| Crystal | Space group | Case | Theory | Remark | ΔE_f [eV atom⁻¹] | experiment |
|---|---|---|---|---|---|---|
| GST-225 (Ge₂Sb₂Te₅) | P1̄ | ordered P1̄ structure with 50% unlike-atom pairs | PBE | doubtful: it includes the strain energy of another functional's geometry | -0.1 | Ge2Sb2Te5 (layered tetradymite-like, P-3m1): formation enthalpy = -96.16 kJ/mol, or -0.1107 eV/atom (298 K, silver-saturated, extrapolated from 455-505 K, EMF of galvanic cells) |
| Hf1 Mo1 Se3 Te1 | P3m1 | - | rSCAN | doubtful: it includes the strain energy of another functional's geometry | -0.8 | - |
| Hf2 Si4 Ta1 Ti1 | Pmmm | - | RPBE | doubtful: it includes the strain energy of another functional's geometry | -0.4 | - |
| WMo3S6Se2 | Pmm2 | - | r2SCAN+rVV10 | doubtful: it includes the strain energy of another functional's geometry | -1.0 | - |
| Al1 Ga2 N5 Y2 | I4mm | - | MACE-MPA-0 (machine-learned potential) | - | -0.8 | - |
| Co2 Ge1 Pd2 Si1 | P6̄m2 | - | BLYP | not the ground state; doubtful: it includes the strain energy of another functional's geometry | 0.1 | - |
| Cr5 Cu4 Ge4 | I4/m | - | PBE | - | 0.1 | - |
| ScIn2GaO6 | R3 | - | r2SCAN+D3(BJ) | - | -2.4 | - |
| ZnGeAs2 | P-4m2 | - | PBE | - | -0.1 | ZnGeAs2 (I-42d): formation enthalpy = -73.2 kJ/mol, or -0.19 eV/atom |
| Co2SO6 | P42/mnm | - | PBE+U | - | -1.2 | - |
| ordered ZnS₀.₅Se₀.₅ | P4̄m2 | - | r2SCAN | doubtful: it includes the strain energy of another functional's geometry | -0.9 | - |
| Pb1 Si1 Sn2 | P3m1 | - | r2SCAN+rVV10 | doubtful: it includes the strain energy of another functional's geometry | 0.2 | - |
| Fe2IrPd2Ni3 | Pmm2 | - | PET-OMat-S (machine-learned potential) | - | 0.0 | - |
| Al3 C6 Nb4 | P6₃/mmc | - | PBEsol | - | -0.4 | - |
| germanium monotelluride (GeTe) | Pnma | - | r2SCAN | doubtful: it includes the strain energy of another functional's geometry | 0.0 | GeTe (R3m): formation enthalpy = -33.5 kJ/mol |
| Fe1 Ge4 O12 Y2 | P1̄ | - | PBE+U | - | -2.6 | - |
| Br6 Cs2 Hg1 Pb1 | P4/mmm | - | WC | doubtful: it includes the strain energy of another functional's geometry | -1.3 | - |
| Ir1 O4 Pt1 | P3̄m1 | - | r2SCAN+rVV10 | - | -0.6 | - |
| ordered GaP₀.₆As₀.₄ | R3m | - | PBE | - | -0.4 | - |
| Ag1 Cu1 In1 | I4mm | - | PBE | - | 0.0 | - |
| sodium cuprate(III) (NaCuO₂) | Cmc2₁ | - | PBEsol | - | -1.0 | - |
| barium titanium selenide (BaTiSe₃) | Amm2 | - | SevenNet-l3i5 (machine-learned potential) | - | -1.5 | - |
| Lu2CrAl8 | P4/mmm | - | PBE | - | -0.3 | - |
| hexagonal barium zirconium selenide | P6₃/mmc | - | PBEsol | - | -1.6 | - |